{"compound": "cubic BaTiO3", "space_group": "Pm-3m", "method": "PBEsol0", "computed band gap [eV]": 3.83, "expt.": "band gap 3.41 eV (thermal gap from high-temperature equilibrium conductivity (above 600 C), conductivity minimum vs PO2)"}
{"compound": "Al4Se3S", "space_group": "P3m1", "method": "PET-OMAD-S+D3(BJ) (machine-learned potential)", "bulk modulus [GPa]": 39}